{"formula": "α-tellurium dioxide", "sg": "P4_12_12", "case": "Cr_Te", "xc": "DD-RSH-CAM", "distance from the Cr atom to its nearest neighbour, O (charge -1) [Å]": 1.82, "displacement of the Cr atom from the lattice site (charge -1) [Å]": 0.22, "distance from the Cr atom to its nearest neighbour, O (charge -2) [Å]": 2.00, "displacement of the Cr atom from the lattice site (charge -2) [Å]": 0.28}